First-principles data

Formula  Space group  System  Method  Result
rhombohedral GaScY2N4  R-3m  -  PBEsol  bulk modulus B0 187 GPa
δ-titanium(II) hydride  -  -  PBEsol  lowest optical-branch frequency at the BZ center (negative for an imaginary mode) 1164 cm^-1
ScAs  Fm-3m  on the lattice of ScSb  r2SCAN  DOS within ~0.2 eV of EF 0.088 states/eV per atom
L12 Al3Li  -  -  SCAN  V/N 16.0 Å^3/atom